Calculated properties

the gas-phase ion-pair formation e⁻ + Se(SiH3)2 → Se(SiH3)⁻ + SiH3⁺ + e⁻ was studied in r2SCAN-D4//ωB97X-D3(BJ) (remark: not checked against measurements), where its 0 K thermochemical limit for the reaction equals 8.81 eV.
the gas-phase dissociative electron attachment e⁻ + NiI(NH2) → NiI⁻ + NH2 was studied in CCSD(T)//ωB97X-D3(BJ) (remark: not checked against measurements; a ground state's spin is unsure), where its 0 K thermochemical limit for the reaction equals 1.58 eV.
Within r2SCAN-D4//ωB97X-D3(BJ), the gas-phase dissociative electron attachment e⁻ + Hf(EtCp)(NMe2)3 → Hf(EtCp)(NMe2)2⁻ + NMe2 (remark: not checked against measurements) is found to have a 0 K thermochemical limit for the reaction of 3.52 eV.
Within CCSD(T)//ωB97X-D3(BJ), the gas-phase dissociative electron attachment e⁻ + ZnHMe → ZnH⁻ + CH3 (remark: not checked against measurements) is found to have a 0 K thermochemical limit for the reaction of 2.38 eV.
Within B2GP-PLYP-D3(BJ)//ωB97X-D3(BJ), the gas-phase dipolar dissociation e⁻ + CH3CF3 → CF3⁻ + CH3⁺ + e⁻ (parent molecule: 1,1,1-trifluoroethane) (remark: not checked against measurements) is found to have a 0 K thermochemical limit for the reaction of 12.38 eV.
Within PBE0-D3(BJ)//ωB97X-D3(BJ), dissociative electron capture by gaseous GaCl(NH2)2 to form the GaCl(NH2)⁻ anion and neutral NH2 (remark: not checked against measurements) is found to have a 0 K thermochemical limit for the reaction of 1.44 eV.
electron attachment to an isolated SnH2(NH2) molecule with dissociation into neutral SnH2 and the NH2⁻ anion was studied in r2SCAN-D4//ωB97X-D3(BJ) (remark: not checked against measurements), where its 0 K thermochemical limit for the reaction equals 1.61 eV.
the gas-phase ion-pair formation e⁻ + nHexNH2 → CH3CH2CH2CH2CH2CHNH2⁺ + H⁻ + e⁻ (parent molecule: hexylamine) was studied in B2GP-PLYP-D3(BJ)//ωB97X-D3(BJ) (remark: not checked against measurements), where its 0 K thermochemical limit for the reaction equals 8.75 eV.